First-principles data

Compound & Space group & System & Method & Remark & Result & measured \\
\hline
RbSrFe$_{4}$As$_{4}$ & C2/m & - & DFT-PBEsol & doubtful & net magnetization 0.2 μB/atom & - \\
GeSnBr$_{2}$I$_{2}$ & R3m & - & HSEsol & - & calculated band gap 2.4 eV & - \\
In$_{2}$GaP$_{3}$ & P3m1 & - & GFN1-xTB (tight binding) & - & G$_{H}$ 29.11 GPa; Young's modulus (Voigt–Reuss–Hill average) 76.66 GPa; elastic stiffness constant C$_{11}$ 109.5 GPa; elastic stiffness constant C$_{12}$ 48.84 GPa; elastic stiffness constant C$_{13}$ 45.33 GPa; elastic stiffness constant C$_{33}$ 130.4 GPa & - \\
antimony trisulfide & R$\bar{3}$m & under biaxial strain of +1% in the (0001) plane & HSE06@PBE & - & calculated band gap 0.5 eV & unstrained Sb2S3 (orthorhombic, Pnma): band gap = 1.7 eV (300 K) \\